We ran HISS on O-site vacancy in a low-density amorphous InGaZnO₄ model (5.53 g/cm³) (independent structural model 3 with 168 atoms) (remark: a learned potential made the glass; not checked against measurements; corrected for the glass's own relaxation) and found that its Em (long-range, from the deepest site), q = +2 is 1.66 eV.